Computed values

orthorhombic CuSrO$_2$ (001) (d$_{slab}$ = 3.9 Å) was studied in PBEsol, where its electron affinity equals 3.82 eV. trigonal ordered In$_{0.25}$Ga$_{0.5}$Al$_{0.25}$Sb (11-20) (P3m1, No. 156) (d$_{slab}$ = 11.0 Å) was studied in LDA, where its electron affinity equals 4.05 eV. Experimentally, Cs2O (R-3m) has an electron affinity of 0.6 eV. Within BLYP, anti-CdCl2-type Cs$_2$O (11-20) (d$_{slab}$ = 14.4 Å) is found to have an electron affinity of 0.50 eV. A thin film exposing the (110) face of InP (about 13 Å thick, with antimony in place of the outermost phosphorus) was studied in WC, where its electron affinity equals 3.97 eV. Within WC, diamond cubic Si (111) (slab thickness 9.4 Å, H-passivated) is found to have an electron affinity of 3.77 eV. Experiment gives CuGaSe2 (I-42d) an electron affinity of 4 eV. The (110) surface of chalcopyrite CuGaSe2 (I-42d) (4.0 Å film) was studied in PBEsol, where its electron affinity equals 3.73 eV. A two-dimensional (2D) nanosheet of orthorhombic ordered GeS$_{0.25}$Se$_{0.75}$ (Pmc2$_1$, No. 26) (2 layers thick) was studied in LDA (remark: doubtful), where its electron affinity equals 3.73 eV. When SnSe2 (P-3m1) is measured, the electron affinity is 5.18 eV (n-type). A two-dimensional (2D) nanosheet of CdI2-type SnSe$_2$ (2 layers thick) was studied in PBE+D3(BJ), where its electron affinity equals 5.29 eV. Within PBE, the (010) surface of OsSbSe (P21/c) (6.3 Å film) is found to have an electron affinity of 4.43 eV. rhombohedral ZrMgO$_3$ (11-20) (R3c, No. 161) (d$_{slab}$ = 8.0 Å) was studied in PBEsol, where its electron affinity equals 2.72 eV. Within PBE+D3(BJ), the (001) surface of GeSiO4 (P21/c) (7.0 Å film) is found to have an electron affinity of 4.32 eV. Within r²SCAN, rhombohedral ordered Cd$_{0.5}$Mg$_{0.5}$O (10-10) (R-3m, No. 166) (d$_{slab}$ = 3.6 Å) is found to have an electron affinity of 4.18 eV. As measured, SiO2 (amorphous) has an electron affinity of 0.9 eV (300 K, approximate). Within r²SCAN, the (110) face of stishovite (SiO$_2$) (P4$_2$/mnm, No. 136) (d$_{slab}$ = 5.9 Å) is found to have an electron affinity of 3.50 eV. Within HSE06@PBE, the (010) surface of HfZrO4 (P21/m) (5.4 Å film) is found to have an electron affinity of 1.99 eV. A two-dimensional (2D) nanosheet of rhombohedral CdCl$_2$ (R-3m, No. 166) (2 layers thick) was studied in LDA, where its electron affinity equals 4.83 eV. orthorhombic GaIn$_2$P$_3$ (010) (Imm2, No. 44) (d$_{slab}$ = 18.2 Å) was studied in HSE06@PBE, where its electron affinity equals 3.67 eV. Within PBE0@PBE, trigonal Mg$_3$P$_2$ (11-20) (P-3m1, No. 164) (d$_{slab}$ = 8.3 Å) is found to have an electron affinity of 2.84 eV. In experiments on MgO (Fm-3m), the electron affinity is 1 eV. Within HSE03, cubic MgO (110) (Fm-3m, No. 225) (d$_{slab}$ = 16.5 Å) is found to have an electron affinity of 2.37 eV. The (11-20) surface of InGaAsBi (R3m) (4.5 Å film) was studied in PBE, where its electron affinity equals 3.69 eV. The (110) surface of SrCaSbI (P4/mmm) (16.5 Å film) was studied in HSE06+D4, where its electron affinity equals 2.96 eV. Within optB88-vdW, the (100) surface of MgHg3ZnTe5 (Imm2) (9.1 Å film) is found to have an electron affinity of 4.03 eV. zinc-blende HgSe (110) (d$_{slab}$ = 10.9 Å) was studied in HSE06, where its electron affinity equals 4.76 eV. A two-dimensional (2D) nanosheet of trigonal ordered InTe$_{0.5}$Se$_{0.5}$ (P3m1, No. 156) (thickness 1 layer) was studied in LDA (remark: doubtful), where its electron affinity equals 4.83 eV. Within HSE06@PBE, orthorhombic Cd$_3$SSe$_2$ (100) (Imm2, No. 44) (d$_{slab}$ = 8.6 Å) is found to have an electron affinity of 4.12 eV. Within r²SCAN, a two-dimensional (2D) nanosheet of ordered GaTe$_{0.125}$Se$_{0.375}$S$_{0.5}$ (remark: doubtful) is found to have an electron affinity of 3.49 eV. Within PBEsol, trigonal La$_2$O$_2$Se (11-20) (P-3m1, No. 164) (d$_{slab}$ = 6.1 Å) is found to have an electron affinity of 2.01 eV. As measured, PbSe (Fm-3m) has an electron affinity of 4.2 eV. Within SCAN, B1 PbSe (110) (d$_{slab}$ = 11.0 Å) is found to have an electron affinity of 4.40 eV. Within HSE06, tetragonal VAlO$_4$ (100) (I-4m2, No. 119) (d$_{slab}$ = 7.4 Å) is found to have an electron affinity of 6.39 eV. Within PBEsol, rhombohedral Ba$_2$OS (11-20) (R-3m, No. 166) (d$_{slab}$ = 8.3 Å) is found to have an electron affinity of 1.55 eV. The (001) surface of AlPO4 (P21) (9.0 Å film) was studied in PBE, where its electron affinity equals 4.07 eV. Within PBEsol, orthorhombic HfSnO$_4$ (100) (Cmmm, No. 65) (d$_{slab}$ = 10.2 Å) is found to have an electron affinity of 6.18 eV. phenacite-type Ge$_3$N$_4$ (0001) (d$_{slab}$ = 7.7 Å) was studied in LDA, where its electron affinity equals 5.36 eV.